Simulation summary

According to r²SCAN, RuTi3CN3 (space group R3m) has a formation energy of -1.26 eV atom⁻¹.

According to r²SCAN, AlSr2O4 (space group I4/mmm) has a formation energy of -2.90 eV atom⁻¹.

At the r²SCAN level, ordered LiNaSe0.5Te0.5 (space group P4mm) shows a formation energy of -1.06 eV atom⁻¹.

According to LDA, half-Heusler CaLiP has a formation energy of -1.01 eV atom⁻¹.

At the vdW-DF2 level, Rb2YScSe2S2 (space group P2/m) shows a formation energy of -1.91 eV atom⁻¹.

At the LDA level, Lu3GeS2 (space group P-3m1) (remark: doubtful: it includes the strain energy of another functional's geometry) shows a formation energy of -1.66 eV atom⁻¹.

At the vdW-DF-cx level, AlPdZrLi (space group F-43m) shows a formation energy of -0.61 eV atom⁻¹.

At the r²SCAN level, CsSr2SbO (space group P4/mmm) shows a formation energy of -1.49 eV atom⁻¹.

At the r2SCAN+D4 level, Cd2BeSe3 (space group Cc) (remark: doubtful: it includes the strain energy of another functional's geometry) shows a formation energy of -0.79 eV atom⁻¹.

According to LDA, InB4N5 (space group Imm2) (remark: doubtful: it includes the strain energy of another functional's geometry) has a formation energy of -0.93 eV atom⁻¹.

At the PBEsol level, Rh3PtCa2 (space group R-3m) shows a formation energy of -0.54 eV atom⁻¹.

According to PBEsol, LuNaPoTe (space group R-3m) has a formation energy of -1.10 eV atom⁻¹.